| formula | system | theory | remark | total electron-impact ionization cross section at 8 eV [Å²] | total electron-impact ionization cross section at 10 eV [Å²] | total electron-impact ionization cross section at 12 eV [Å²] | total electron-impact ionization cross section at 15 eV [Å²] | total electron-impact ionization cross section at 20 eV [Å²] | total electron-impact ionization cross section at 30 eV [Å²] |
|---|---|---|---|---|---|---|---|---|---|
| gaseous V(SiH3)3 | name: tris(silyl)vanadium | binary-encounter-Bethe (BEB) theory on Hartree-Fock orbitals with an ωB97M-V threshold | not checked against measurements; Hartree-Fock's electronic state may differ from DFT's | 0.127 | 0.868 | 1.85 | 4.35 | 8.54 | 14.0 |